PBE run on CaSb2 in P21/m, (010) surface, 6.4 Å film finished: mean nearest-neighbour distance = 3.092 angstrom, extent of the slab's atomic coordinates along the surface normal = 4.583 angstrom, minimum atomic pair distance r_min = 2.860 angstrom
PBEsol run on cubic ordered CdSe0.75S0.25 in P-43m, cubic finished: volume = 27 Å³ per atom